DFT results

When NaS (disodium disulfide) (space group I4/mmm) is calculated with DFT (PBEsol), the density is 1.608 g/cm³, the mean distance to the nearest neighbour is 2.456 Å and the mean distance from Na to its 4 nearest neighbours is 2.799 Å. Measurements on NaS (α, Na2O2 type, P-62m) find a density of 2.01 g/cm³.
We ran r2SCAN meta-GGA on Nb_W in CaWO4 (calcium wolframate) (space group C2/c) (on 1 of 4 sublattice sites) and found that its lattice constant a is 7.447 Å, its lattice constant b is 11.28 Å, its lattice constant c is 5.267 Å, its mean distance from the doped site to its 4 nearest neighbours is 1.866 Å and its change in volume per atom is -0.377 %.
When Al_Cd (site 3 of 3) in PbCdS2 (space group P1) (on 1 of 6 sublattice sites) is calculated with r2SCAN meta-GGA, the computed widest gap near the Fermi level is 1.198 eV and the computed gap between filled and empty levels is 0.000 eV.
We ran DFT (PBEsol) on IrNi3Cu2 (space group P-3m1) (remark: doubtful) and found that its largest spin moment on one atom is 0.358 μB.
We ran r2SCAN+rVV10 on Mg_Ni (site 2 of 2) in BaNi4O8 (space group R-3m) (on 1 of 8 sublattice sites) and found that its density of states within about 0.4 eV of the Fermi level is 0.279 states/eV per atom, its spin polarisation near the Fermi level is 30.43 % and its net spin moment of the cell is 1.976 μB.
We ran r2SCAN meta-GGA on SrZn2Sn2 (space group P21/m) and found that its lattice constant a is 4.654 Å, its lattice constant b is 4.601 Å, its lattice constant c is 11.32 Å, its density is 6.244 g/cm³, its mean distance to the nearest neighbour is 2.842 Å and its β of the conventional cell is 90.84 °.
We ran r2SCAN meta-GGA on a substitutional vanadium impurity at the tantalum site in Ti5Ta (space group P-62m) (on 1 of 6 sublattice sites) and found that its substitution energy is 0.15 eV.
When a (100) surface slab of CoCu2Al4 (~12 Å thick, indexed on the ordered crystal's axes, outermost Al replaced by In) is calculated with HSEsol, the density of states within about 0.2 eV of the Fermi level is 0.330 states/eV per atom.